Computed values

Formula & System & Method & Nearest-neighbour distance d_NN of Mn (neighbour: N), charge +2 [Å] & Distance of the Mn atom from the lattice site, charge +2 [Å] & Nearest-neighbour distance d_NN of Mn (neighbour: N), charge +1 [Å] & Distance of the Mn atom from the lattice site, charge +1 [Å] & Nearest-neighbour distance d_NN of Mn (neighbour: N), charge 0 [Å] & Distance of the Mn atom from the lattice site, charge 0 [Å] \\
\hline
InN & Mn atom occupying an In lattice site (MnIn) & HSE & 1.82 & 0.01 & 1.90 & 0.01 & 1.97 & 0.03 \\